With r2SCAN+D4, we obtain for ZrTe₂Se in No. 11 an exfoliation energy of 17.4 meV/Å².
With r2SCAN+D4, we obtain for Ge5Si7As2 in P3m1 an exfoliation energy of 15.4 meV/Å².